First-principles data

r2SCAN+rVV10 predicts that FeMo2O8(O2) in P-1 has a hole density of states mass of 10 m_e, an effective density of valence states at 300 K of 8.1e+20 per cm³ and a distance to the next valence band of its spin of 0.03 eV.
r2SCAN+rVV10 gives Rb2Cu(O2)Cl4 in I4/mmm a hole density of states mass of 12 m_e and an effective density of valence states at 300 K of 1e+21 per cm³.
r2SCAN+U+rVV10 gives Cu2MnBr8 in P-1 a hole density of states mass of 7.0 m_e, an effective density of valence states at 300 K of 4.6e+20 per cm³ and a distance to the next valence band of its spin of 0.01 eV.